{"formula": "Al3 Si1 Y2", "sg": "R-3m", "case": "(0001)-oriented surface", "xc": "the study of adsorption in HSE06+D4 (starting from r2SCAN's structures)", "adsorption energy of Cl by HSE06+D4 [eV]": -2.42}
{"formula": "C3 Hf2 Ti1", "sg": "P-3m1", "xc": "DFT-r2SCAN", "shear modulus [GPa]": 189, "Young's modulus [GPa]": 453}
{"formula": "C1 Ca1 O5 Te1", "sg": "Pbca", "xc": "r2SCAN+rVV10", "bulk modulus [GPa]": 66}
{"formula": "Al1 As3 Pt7 Sr2", "sg": "I-4m2", "xc": "DFT-r2SCAN", "density [g/cm³]": 12.32, "energy above competing phases [meV/atom]": 27, "cohesive energy [eV/atom]": 5.12, "states at Fermi level [per eV per atom]": 0.33}
{"formula": "Al3 La1 O12 Sr3 Ta1", "sg": "Amm2", "xc": "DFT-r2SCAN", "shear modulus [GPa]": 112, "Young's modulus [GPa]": 280}
{"formula": "TlSn2Br5", "sg": "I4/mcm", "xc": "r2SCAN+rVV10 (on a learned potential's structures, which DFT didn't relax again where its forces were small, with any size correction from that potential's own relaxations)", "remark": "here with no correction for the supercell's size", "migration barrier for Br by vacancies along the easiest path [eV]": 0.425}
{"formula": "alpha-NaAlH4", "xc": "r2SCAN+rVV10", "bulk modulus [GPa]": 22}
{"formula": "Al13 Cr4 Si4", "sg": "F-43m", "case": "(211)-oriented surface", "xc": "DFT-r2SCAN", "surface energy [J/m²]": 1.6}
{"formula": "Bi1 La3 O6", "sg": "R-3", "case": "NSP calculation", "xc": "r2SCANh", "computed least direct gap [eV]": 3.86, "density [g/cm³]": 6.64}
{"formula": "Ga1 In3 Rh4", "sg": "P4/mmm", "case": "(111)-oriented surface", "xc": "DFT-r2SCAN", "surface energy [J/m²]": 1.5}
{"formula": "Au5 Ca2 Zn5", "sg": "Pmmm", "case": "(013)-oriented surface", "xc": "DFT-r2SCAN", "surface energy [J/m²]": 0.9}
{"formula": "C3 Sn2 Zr5", "sg": "R-3m", "xc": "DFT-r2SCAN", "bulk modulus [GPa]": 149}
{"formula": "Zr3SnO8", "sg": "P2", "xc": "G₀W₀@r2SCAN", "computed band gap by G0W0 [eV]": 5.68}
{"formula": "HoZrN2", "sg": "R-3m", "xc": "DFT-r2SCAN", "elongation of the equilibrium shape": 1.01, "flatness of the equilibrium shape": 1, "share of the equilibrium shape on its main form of face [%]": 100, "mean surface energy of the equilibrium shape [J/m²]": 1.40, "formation energy of a 5 nm particle [eV per atom]": -1.855, "sphericity of the equilibrium shape": 0.81}
{"formula": "chalcostibite CuSbS2", "sg": "Pnma", "measured": "formation enthalpy -119 kJ/mol (298 K, EMF)", "xc": "DFT-HSE06", "energy of formation [eV per atom]": -0.3}
{"formula": "α-MoCl5", "sg": "C2/m", "xc": "r2SCAN+U+rVV10", "shear modulus [GPa]": 9, "Young's modulus [GPa]": 22}
{"formula": "C4 In1 Ti3", "sg": "Pm-3m", "xc": "DFT-r2SCAN", "shear modulus [GPa]": 143, "Young's modulus [GPa]": 354}
{"formula": "B2 Fe1 Rh1 Ru4 Ti2", "sg": "P4/mbm", "case": "(210)-oriented surface", "xc": "DFT-r2SCAN", "surface energy [J/m²]": 2.7}
{"formula": "HoRh2Sn", "sg": "I4/mmm", "case": "(112) surface", "xc": "DFT-r2SCAN", "work function [eV]": 3.8}
{"formula": "hexagonal Mg3BN3", "case": "silver interstitial defect (Ag_i)", "xc": "DFT-r2SCAN", "volume that one added Ag atom takes up [Å³]": 12.3, "change of the cell's net moment with one Ag atom added [μB]": 0.00}
{"formula": "Hf1 Mo1", "sg": "Pm-3m", "xc": "r2SCAN+rVV10", "density [g/cm³]": 12.69, "cohesive energy [eV/atom]": 6.29, "states at Fermi level [per eV per atom]": 1.799}
{"formula": "As2 Mg1 Zn2", "sg": "P-3m1", "xc": "B3LYP", "net moment [μB per atom]": 0.0}
{"formula": "Y5 Zn2", "sg": "C2/c", "xc": "DFT-r2SCAN", "remark": "the magnetic order is undecided", "net moment [μB per atom]": 0.1}
{"formula": "C4 Nb1 Zr3", "sg": "R-3m", "case": "helium interstitial defect (He_i)", "xc": "DFT-r2SCAN", "binding energy of one added He atom [eV]": -4.35, "volume that one added He atom takes up [Å³]": 4.9, "change of the cell's net moment with one He atom added [μB]": 0.00}